DFT results

According to r2SCAN, Nb on the Zr site (Nb(Zr)) in monoclinic zirconium(IV) oxide (P2₁/c) (charge +1, atom: Zr with 7 O at 2.05 to 2.24 Å, 3.9 Å from the defect) has a ground-state q_Bader(Zr) of 2.67 e and a Bader charge difference Δq of Zr (defective minus pristine crystal) of 0.01 e.